{"compound": "BiBrMgS₂", "system": "(100) surface slab, about 13 Å thick (on the ordered crystal's own axes), with La for the outermost Bi", "method": "PBEsol", "computed Eg^dir [eV]": 1.727}
{"compound": "orthorhombic Au₄Ga₃La₂Zn", "space_group": "C222", "system": "Y_La center, 1 in 6", "method": "HSE06", "remark": "doubtful: it includes the strain energy of another functional's geometry", "substitution energy E_sub [eV]": 0.43}
{"compound": "tetragonal CuGe₂Ta", "space_group": "P4/nmm", "system": "neutral Bᵢ center, 32-atom cell", "method": "SOGGA", "N(E) within ~0.4 eV of EF [states/eV per atom]": 0.286}
{"compound": "Sc2Te3", "space_group": "Fddd", "system": "(001) surface, 6.1 Å film", "method": "PBEsol", "electron affinity χ [eV]": 4.27}
{"compound": "tetragonal Fe₂MnNZn", "space_group": "P4/mmm", "system": "neutral Mn_Zn center, 30-atom cell, from the pure elements", "method": "vdW-DF2", "remark": "doubtful: it includes the strain energy of another functional's geometry", "ΔEf [eV]": 0.77}
{"compound": "HgPo", "space_group": "P3121", "system": "(10-10) surface, 13.3 Å film", "method": "rev-vdW-DF2", "ionisation energy [eV]": 4.65}
{"compound": "hexagonal Mg₃PtRu₂Sn₃", "space_group": "P6̄2m", "system": "(101̄0)-oriented surface, 12.9 Å film", "method": "SevenNet-0 (machine-learned potential)", "surface energy γ [J/m²]": 0.87}
{"compound": "CoMnS3", "space_group": "P21/m", "system": "(010) surface, 11.4 Å film", "method": "PET-OMat-S (machine-learned potential)", "surface energy γ [J/m²]": 0.65}
{"compound": "cassiterite (O₂Sn)", "system": "Cr_Sn center, 1 in 8", "method": "PBEsol+U", "net spin magnetic moment per cell [μB]": 2, "maximum atom-resolved spin moment [μB]": 2.217}
{"compound": "tetragonal Te₂Y", "space_group": "P4/nmm", "system": "(100)-oriented surface, 15.3 Å film", "method": "r2SCAN+SOC", "work function [eV]": 4.95}
{"compound": "rhombohedral N₈SiSn₅", "space_group": "R3̄m", "method": "PBEsol", "effective mass of electrons [m0]": 0.12}
{"compound": "orthorhombic Hf₂IrNZr", "space_group": "Cmcm", "system": "(110)-oriented surface, 6.2 Å film", "method": "r2SCAN+rVV10+SOC", "remark": "doubtful: it includes the strain energy of another functional's geometry", "surface energy γ [J/m²]": 2.42}
{"compound": "thortveitite (O₇Sc₂Si₂)", "system": "Pb_Si center, 1 in 6", "method": "WC", "computed largest Eg near the Fermi energy [eV]": 2.839, "computed occupied-unoccupied gap [eV]": 2.839}
{"compound": "Mo2Co3Si4", "space_group": "Imm2", "system": "(010) surface, 11.6 Å film", "method": "PBEsol", "surface energy γ [J/m²]": 2.54}
{"compound": "rhombohedral Au₃Pt₂", "space_group": "R3̄m", "system": "(101̄1)-oriented surface, 7.3 Å film", "method": "r2SCAN", "N(E) within ~0.2 eV of EF [states/eV per atom]": 0.652}
{"compound": "monoclinic Hf₂S₈SnV", "space_group": "P2/m", "method": "vdW-DF-C09", "magnetic moment per atom [μB per atom]": 0.08}